Calculated properties

bare Au(111), ordered monolayer of the phosphonic acid C18H39O3P (R-PO(OH)2 → RPO3* + H2, R = octadecyl), 3.92 molecules per nm², 2 per cell; optB88-vdW on rev-vdW-DF2 geometries (remark: not checked against measurements; noisy by about 0.05 eV; without the herringbone reconstruction); work function Φ of the uncoated substrate: 5.51 eV
a-Ru₃₆W₅₄N₁₀, melted and then quenched; PBEsol (remark: a learned potential made the glass); ρ: 16.1 g/cm^3
Zr (P6₃/mmc), vacancy-mediated Na diffusion, substituting for Zr, as a complex with a vacant Zr site; RPBE on r²SCAN geometries (remark: the same calculation in r2SCAN missed its lab check on differences between solutes); intrinsic diffusion activation energy (equilibrium vacancies): 2.58 eV; activation energy of diffusion at a fixed vacancy concentration: 0.53 eV
ZnO (space group P63mc) with 1.39% I occupancy of the O sites (5.9×10²⁰ I atoms per cm³), neutral dopants in a periodic supercell, undoped r2SCAN lattice parameters, without SOC; TASK on r²SCAN geometries (remark: not checked against measurements); free electrons per dopant: 1
surface-hydroxylated anatase TiO₂(001) (4.7 OH_t/nm²), N atom (bonded to 3 C; one of 2 alike) of intact adsorbed 1,3-dimethylimidazol-2-ylidene, adsorbed at an areal density of 0.78/nm²; r²SCAN ΔSCF on r²SCAN+rVV10 geometries (remark: the real surface's full reconstruction is left out; at best metastable, as a reacted form is lower); N 1s BE (vs. E_vac of the adsorbate-free surface, one-point calibration to experiment): 406.41 eV
monolayer of MoS2, then modified (S replaced by 2 O: 2.9 per nm²), recoil ejection of MoO from the surface, centre-of-mass kick of 9.188 eV on MoO along the outward normal, anchored by 1 Mo-S and 3 Mo-O bonds, Mo 1.53 Å under the highest atom, 1.40 nm² cell, 0 K, one trajectory, fragment defined as the kicked atoms plus attached ligands, excluding any that came off; r²SCAN molecular dynamics; Δz_frag at t = 14.53 fs: 0.56 Å; Δz_frag at t = 29.45 fs: 1.06 Å; Δz_frag at t = 46.9 fs: 1.55 Å; Δz_frag at t = 67.9 fs: 2.05 Å; Δz_frag at t = 91.9 fs: 2.55 Å; Δz_frag at t = 118.9 fs: 3.05 Å
Zn_3 supported on single-layer h-BN, unreacted adsorbed state; rev-vdW-DF2 (remark: the same calculation in r2SCAN+rVV10 missed its lab check); E(heaped or upright) − E(flat-lying): 0.13 eV
amorphous indium zinc oxide with an atomic In:Zn ratio of 5:1, O atom (bonded to 3 In and 1 Zn; 2.59 Å from the defect) at interstitial H (charge +1; as a hydroxyl; nearest metals In at 2.5 Å, In at 2.6 Å, In at 2.7 Å, In at 2.8 Å and In at 3.2 Å); HSE06 on r²SCAN geometries (remark: such values missed their lab check; a learned potential made the glass); C_Q(¹⁷O): -2.23 MHz
gaseous GeMe3(SMe), name: (methanethiolato)trimethylgermane; CCSD(T)//ωB97X-D3(BJ) (remark: not checked against measurements); IE_v: 8.52 eV; adiabatic IE: 8.26 eV
β-Si₃N₄, substitutional Bi impurity at the Si site, charge 0, spin 1/2, about Cs symmetry, nucleus: Si with 4 N at 1.69 to 1.76 Å, 1.69 Å from the atom with the most spin, mean of 2 alike; HSE06 (remark: this charge is never the stable one; the isotropic part lacks core polarization); A_iso(²⁹Si): 9.04 MHz; anisotropic ²⁹Si hyperfine constant b (A∥ = a + 2b): -0.94 MHz
amorphous gallium zinc oxide with an atomic Ga:Zn ratio of 5:1, O atom (bonded to 2 Ga and 1 Zn; 3.08 Å from the defect) at interstitial H (charge -1; as a hydroxyl; nearest metals Ga at 2.3 Å, Ga at 2.4 Å, Ga at 2.6 Å, Ga at 2.7 Å and Zn at 3.1 Å); HSE06 on r²SCAN geometries (remark: such values missed their lab check; a learned potential made the glass; metals trap two of the electrons); C_Q(¹⁷O): 5.35 MHz
gaseous dmae, name: 2-dimethylaminoethoxyl radical; binary-encounter-Bethe (BEB) theory on Hartree-Fock orbitals with an ωB97M-V threshold (remark: not checked against measurements); total electron impact ionisation cross-section at 10 eV: 0.202 Å²; total electron impact ionisation cross-section at 12 eV: 0.601 Å²; total electron impact ionisation cross-section at 15 eV: 1.43 Å²